DFT results

HSE06-D3(BJ)//r²SCAN+rVV10 predicts that a neutral S atom on Ge's site in chlorine-terminated Ge(001)-2×1 surface (lateral cell area of 1.28 nm²) (remark: r2SCAN+rVV10 missed its lab check; the dopant has lost some of that site's bonds) has an E_seg, 9th → 4th layer, between dimer rows (negative if favorable) of -0.30 eV.